DFT results

| formula | symmetry | case | theory | average DOS within approximately ±0.4 eV of the Fermi level [states/eV per atom] |
|---|---|---|---|---|
| WMo2TaN4 | P-6m2, #187 | tin-on-molybdenum substitution (SnMo), sublattice concentration 1/8 | r2SCAN+rVV10 | 0.299 |